{"compound": "reaction Si3H8* → SiH3SiH2* + SiH3* on Si-terminated IrSi(011) (axes b < a < c) precovered with 4.4 PF3 per nm²", "system": "slab cell with a surface area of 1.57 nm²", "method": "rev-vdW-DF2", "remark": "further bonds break past the saddle", "breaking Si–Si bond length in the transition state [Å]": 2.55, "magnitude of the imaginary frequency at the transition state in the rigid-slab approximation [1/cm]": 180, "net charge on the adsorbate at the saddle point (Bader partitioning) [e]": 0.16, "ΔZPE‡ (forward) [eV]": 0.00}